Calculated properties

r2SCAN predicts that Ca₃Y₂UN₆ (C2/m) has a formation enthalpy of -1.68 eV per atom.